Compound; System; Functional; Remark; Result
aluminum-doped HfO2 in the polar Pca2_1 phase, Al on 6.25% of cation sites with compensating V_O on 1.56% of O sites; stress-free, one quasi-random Hf30Al2O63 cell; r²SCAN+rVV10; -; "volume per cation site 32.84 Å³; mean polar displacement of the anions from their fluorite sites 0.242 Å"
Ti-doped polar orthorhombic ZrO2 (Pca2₁) with Ti on 6.25% of cation sites; (111) film at 0% biaxial strain, one quasi-random Zr30Ti2O64 cell, lowest unconstrained path found for polarization reversal in 32 formula units; r²SCAN+rVV10; -; "volume per cation site (at the transition state) 33.76 Å³; calculated band gap (at the transition state) 3.69 eV"
Ti-doped polar orthorhombic HfO2 (Pca2₁) with Ti on 6.25% of cation sites; (111) film at -1% biaxial strain, one quasi-random Hf30Ti2O64 cell, uniform polarization reversal through the tetragonal structure; r²SCAN+rVV10; the tetragonal structure is distorted; "volume per cation site (at the transition state) 33.02 Å³; calculated band gap (at the transition state) 3.70 eV"
boron-doped Hf0.5Zr0.5O2 in the polar Pca2_1 phase, B on 12.5% of cation sites with compensating V_O on 3.12% of O sites; stress-free, one quasi-random Hf14Zr14B4O62 cell; r²SCAN+rVV10; -; "volume per cation site 33.39 Å³; mean polar displacement of the anions from their fluorite sites 0.211 Å"
tetragonal P42/nmc ZrO2 co-doped with Ga on 6.25% of cation sites and F on 3.12% of anion sites; stress-free, one quasi-random Zr30Ga2O62F2 cell; r²SCAN+rVV10; -; volume per cation site 33.63 Å³
magnesium-doped HfO2 in the polar Pca2_1 phase, Mg on 3.12% of cation sites with compensating V_O on 1.56% of O sites; (001) film at -3% biaxial strain, one quasi-random Hf31MgO63 cell, uniform polarization reversal through the tetragonal structure; r²SCAN+rVV10; -; "volume per cation site (at the transition state) 31.66 Å³; calculated band gap (at the transition state) 4.69 eV"
chromium-doped wurtzite AlN (25% of cation sites); stress-free, one quasi-random Al36Cr12N48 cell; r²SCAN+rVV10; -; "volume per cation site 21.24 Å³; c/a ratio 1.560; mean internal parameter u 0.3895; net spin moment of the cell (from a start with parallel spins) 36 μB"
charge-compensated Gd/Ce co-doped polar orthorhombic Hf0.5Zr0.5O2 (Pca2_1) with Gd on 6.25% and Ce on 3.12% of cation sites and vacancies on 1.56% of O sites; stress-free, one quasi-random Zr15Hf14Gd2CeO63 cell, uniform polarization reversal with the polar and spacer layers swapping roles; r²SCAN+rVV10; 4f levels left out; "volume per cation site (at the transition state) 34.18 Å³; calculated band gap (at the transition state) 2.37 eV"